Simulation summary

Q: What does binary-encounter-Bethe (BEB) theory on Hartree-Fock orbitals with an ωB97M-V threshold give for gaseous Au(OH) (name: hydroxogold) (remark: not checked against measurements; Hartree-Fock's electronic state may differ from DFT's)?
A: The electron collisional ionisation rate coefficient in a Maxwellian plasma with kT_e = 2 eV is 1.8e-16 m³/s, the electron collisional ionisation rate coefficient in a Maxwellian plasma with kT_e = 3 eV is 1.5e-15 m³/s, the electron collisional ionisation rate coefficient in a Maxwellian plasma with kT_e = 5 eV is 1e-14 m³/s and the electron collisional ionisation rate coefficient in a Maxwellian plasma with kT_e = 10 eV is 5.3e-14 m³/s.

Task: estimate the binary-encounter-Bethe (BEB) theory on Hartree-Fock orbitals with an ωB97M-V threshold result for gaseous TaO(OH)2 (name: dihydroxooxotantalum) (remark: not checked against measurements; Hartree-Fock's electronic state may differ from DFT's).
Answer: electron collisional ionisation rate coefficient in a Maxwellian plasma with kT_e = 2 eV 2.4e-16 m³/s, electron collisional ionisation rate coefficient in a Maxwellian plasma with kT_e = 3 eV 1.7e-15 m³/s, electron collisional ionisation rate coefficient in a Maxwellian plasma with kT_e = 5 eV 1e-14 m³/s and electron collisional ionisation rate coefficient in a Maxwellian plasma with kT_e = 10 eV 5.5e-14 m³/s

Task: estimate the binary-encounter-Bethe (BEB) theory on Hartree-Fock orbitals with an ωB97M-V threshold result for gaseous SnH2F (name: fluorodihydridotin) (remark: not checked against measurements).
Answer: electron collisional ionisation rate coefficient in a Maxwellian plasma with kT_e = 2 eV 2e-16 m³/s, electron collisional ionisation rate coefficient in a Maxwellian plasma with kT_e = 3 eV 1.4e-15 m³/s, electron collisional ionisation rate coefficient in a Maxwellian plasma with kT_e = 5 eV 8.1e-15 m³/s and electron collisional ionisation rate coefficient in a Maxwellian plasma with kT_e = 10 eV 4e-14 m³/s

Task: estimate the binary-encounter-Bethe (BEB) theory on Hartree-Fock orbitals with an ωB97M-V threshold result for gaseous Cl2O (name: dichlorine monoxide) (remark: not checked against measurements).
Answer: electron collisional ionisation rate coefficient in a Maxwellian plasma with kT_e = 2 eV 1e-16 m³/s, electron collisional ionisation rate coefficient in a Maxwellian plasma with kT_e = 3 eV 1e-15 m³/s, electron collisional ionisation rate coefficient in a Maxwellian plasma with kT_e = 5 eV 7.9e-15 m³/s and electron collisional ionisation rate coefficient in a Maxwellian plasma with kT_e = 10 eV 4.6e-14 m³/s

Task: estimate the binary-encounter-Bethe (BEB) theory on Hartree-Fock orbitals with an ωB97M-V threshold result for gaseous CoCl2(PH3) (name: dichloro(phosphine)cobalt) (remark: not checked against measurements; Hartree-Fock's electronic state may differ from DFT's).
Answer: electron collisional ionisation rate coefficient in a Maxwellian plasma with kT_e = 2 eV 2.8e-16 m³/s, electron collisional ionisation rate coefficient in a Maxwellian plasma with kT_e = 3 eV 2.6e-15 m³/s, electron collisional ionisation rate coefficient in a Maxwellian plasma with kT_e = 5 eV 1.8e-14 m³/s and electron collisional ionisation rate coefficient in a Maxwellian plasma with kT_e = 10 eV 9.3e-14 m³/s

Task: estimate the binary-encounter-Bethe (BEB) theory on Hartree-Fock orbitals with an ωB97M-V threshold result for gaseous ZrCl3(NHtBu) (name: (tert-butylamido)trichlorozirconium) (remark: not checked against measurements; Hartree-Fock's electronic state may differ from DFT's).
Answer: electron collisional ionisation rate coefficient in a Maxwellian plasma with kT_e = 2 eV 3.6e-16 m³/s, electron collisional ionisation rate coefficient in a Maxwellian plasma with kT_e = 3 eV 3.6e-15 m³/s, electron collisional ionisation rate coefficient in a Maxwellian plasma with kT_e = 5 eV 2.7e-14 m³/s and electron collisional ionisation rate coefficient in a Maxwellian plasma with kT_e = 10 eV 1.6e-13 m³/s

Task: estimate the binary-encounter-Bethe (BEB) theory on Hartree-Fock orbitals with an ωB97M-V threshold result for gaseous ZrCp2Cl2 (name: dichlorobis(cyclopentadienyl)zirconium) (remark: not checked against measurements; Hartree-Fock's electronic state may differ from DFT's).
Answer: electron collisional ionisation rate coefficient in a Maxwellian plasma with kT_e = 2 eV 9.2e-16 m³/s, electron collisional ionisation rate coefficient in a Maxwellian plasma with kT_e = 3 eV 6.9e-15 m³/s, electron collisional ionisation rate coefficient in a Maxwellian plasma with kT_e = 5 eV 4.3e-14 m³/s and electron collisional ionisation rate coefficient in a Maxwellian plasma with kT_e = 10 eV 2.2e-13 m³/s

Task: estimate the binary-encounter-Bethe (BEB) theory on Hartree-Fock orbitals with an ωB97M-V threshold result for gaseous Si(iBu)F2 (name: difluoro(isobutyl)silicon) (remark: not checked against measurements).
Answer: electron collisional ionisation rate coefficient in a Maxwellian plasma with kT_e = 2 eV 2.7e-16 m³/s, electron collisional ionisation rate coefficient in a Maxwellian plasma with kT_e = 3 eV 2.1e-15 m³/s, electron collisional ionisation rate coefficient in a Maxwellian plasma with kT_e = 5 eV 1.4e-14 m³/s and electron collisional ionisation rate coefficient in a Maxwellian plasma with kT_e = 10 eV 8.4e-14 m³/s